zinc-blende SiGe (space group F-43m), Ga on Si's site next to interstitial H, an ordered alloy, charge -1, spin 1/2, about Cs symmetry, nucleus: Si with 4 Ge at 2.38 to 2.40 Å, 8.23 Å from the atom with the most spin by PBEsol on HSE06 geometries (remark: this charge is never the stable one; probably depends on the cell's size; the isotropic part lacks core polarization) → isotropic ²⁹Si hyperfine coupling a -13.6 MHz, axial ²⁹Si hyperfine coupling b (A∥ = a + 2b) -0.62 MHz